DFT results

We ran HSE on ScAl(BO3)2 [R-3, no. 148] (temperature: 300) and found that its lattice thermal conductivity along c at 300 K by the Boltzmann equation in HSE06 is 18.94 W/(m K).

We ran HSE on zircon ScVO4 (temperature: 300) and found that its lattice thermal conductivity along c at 300 K by the Boltzmann equation in HSE06 is 3.52 W/(m K).

When Li3Ti4SbO12 [R3] (temperature: 300) is calculated with HSE, the lattice thermal conductivity along c at 300 K by the Boltzmann equation in HSE06 is 3.90 W/(m K).

We ran HSE on AgBiS2 [C2/c, no. 15] (temperature: 300) and found that its lattice thermal conductivity along c at 300 K by the Boltzmann equation in HSE06 is 0.73 W/(m K). When AgBiS2 (phase not stated) is measured, the thermal conductivity is 0.68 W/(m K) (298 K, lattice part, n-type).